Calculated properties

Compound & Space group & Theory & Result \\
\hline
FeMn$_3$Si$_4$ & R3 & r2SCAN + spin-orbit coupling & orbital moments (spins along c, Mn) 0.030 μB; orbital moments (spins along c, Fe) 0.053 μB; orbital moments (spins along a, Mn) 0.027 μB; orbital moments (spins along a, Fe) 0.040 μB \\
Al$_4$Cr & I4/m & r2SCAN + spin-orbit coupling & orbital moments (spins along c, Cr) -0.004 μB; orbital moments (spins along a, Cr) -0.007 μB \\
GaZn$_6$Mn & Amm2 & r2SCAN + spin-orbit coupling & orbital moments (spins along [0 1 −0.58], Mn) 0.014 μB; orbital moments (spins along a, Mn) 0.010 μB \\
AuPd$_6$Fe$_2$ & C2/m & r2SCAN + spin-orbit coupling & orbital moments (spins along b, Fe) 0.065 μB; orbital moments (spins along [1 0 −0.61], Fe) 0.063 μB; orbital moments (spins along [1 0 −0.61], Au) 0.029 μB \\
RuMnLaAs$_2$ & I$\bar{4}$m2 & r2SCAN + spin-orbit coupling & orbital moments (spins along b, Mn) 0.027 μB; orbital moments (spins along [1 0 0.06], Mn) 0.031 μB; orbital moments (spins along [1 0 0.06], Ru) -0.002 μB; orbital moments (spins along [1 0 0.06], As) 0.003 μB \\
VCoNiZn & P4mm & r2SCAN + spin-orbit coupling & orbital moments (spins along c, Ni) 0.024 μB \\
Au$_3$Ni & I4/mmm & r2SCAN + spin-orbit coupling & orbital moments (spins along [110], Ni) 0.084 μB \\
Zn$_{12}$Cu$_3$Mn & P4/mmm & r2SCAN + spin-orbit coupling & orbital moments (spins along c, Mn) 0.013 μB; orbital moments (spins along a, Mn) 0.010 μB \\